First-principles data

Formula, Symmetry, Case, Method, Result
WSTe, No. 160, "+2% (0001) biaxial strain, out-of-plane dimension fixed", r2SCAN+rVV10, E_strain 11.57 meV per atom; average in-plane stress (σxx + σyy)/2 (tensile > 0) 4.165 GPa
ordered In₀.₂₅Al₀.₂₅Ga₀.₅Te₀.₂₅Se₀.₇₅, No. 8, +0.8% biaxial strain parallel to (100), r2SCAN+D3(BJ), E_strain 1.075 meV per atom; average in-plane stress (σxx + σyy)/2 (tensile > 0) 0.771 GPa
SiC, No. 44, -1.5% biaxial strain parallel to (001), PET-OMat-S+D3(BJ) (machine-learned potential), E_strain 8.196 meV per atom; average in-plane stress (σxx + σyy)/2 (tensile > 0) -7.631 GPa
AlB₂N₃, No. 156, "uniaxially strained by +1% along [11-20], zero transverse strain", r2SCAN, E_strain 1.126 meV per atom; uniaxial normal stress (compression negative) 5.467 GPa
ordered Sc₀.₂₅In₀.₂₅Al₀.₅N, No. 115, +1.2% biaxial strain parallel to (100), PBEsol, E_strain 3.584 meV per atom; average in-plane stress (σxx + σyy)/2 (tensile > 0) 3.912 GPa
MgCd2Be2Te5, I-4m2, +3.38% shear strain between [001] and [110], mBEEF, E_strain 2.751 meV per atom; shearing stress (τ) 0.853 GPa
TeSe₂, No. 12, +2% strain applied along the [001] axis, r2SCAN+D3(BJ), E_strain 1.306 meV per atom; uniaxial normal stress (compression negative) 0.789 GPa
CaC2N2Se2, C2/c, "+3.6% uniaxial strain along [010], other dimensions held", r2SCAN+D3(BJ), E_strain 4.569 meV per atom; uniaxial normal stress (compression negative) 2.108 GPa
zinc blende Si₀.₅Ge₀.₅, No. 216, +1.2% strain applied along the [001] axis, LDA, E_strain 1.066 meV per atom; uniaxial normal stress (compression negative) 1.384 GPa
ordered Rb₀.₅Cs₀.₂₅K₀.₂₅AgS, No. 12, +1% biaxial strain parallel to (100), PBEsol, E_strain 1.873 meV per atom; average in-plane stress (σxx + σyy)/2 (tensile > 0) 1.117 GPa
MgSbO₂F, No. 11, -1% strain applied along the [001] axis, rVV10, E_strain 0.296 meV per atom; uniaxial normal stress (compression negative) -0.715 GPa
α-B, -, -1.5% strain applied along the [11-20] axis, PET-OMAD-S (machine-learned potential), E_strain 2.240 meV per atom; uniaxial normal stress (compression negative) -6.746 GPa
HRhS2, Pmn21, "+2% biaxial strain in the (010) plane, other dimensions held", r2SCAN+D3(BJ), E_strain 7.955 meV per atom; average in-plane stress (σxx + σyy)/2 (tensile > 0) 3.893 GPa
CuAg₃Cl₄, No. 121, "+3.6% (100) biaxial strain, out-of-plane dimension fixed", PBEsol, E_strain 15.51 meV per atom; average in-plane stress (σxx + σyy)/2 (tensile > 0) 2.707 GPa
GaSc₂N₃, No. 139, +1% biaxial strain parallel to (001), r2SCAN, E_strain 2.424 meV per atom; average in-plane stress (σxx + σyy)/2 (tensile > 0) 3.493 GPa
Ge₂Si, No. 44, -3% strain applied along the [001] axis, PBEsol, E_strain 6.219 meV per atom; uniaxial normal stress (compression negative) -2.945 GPa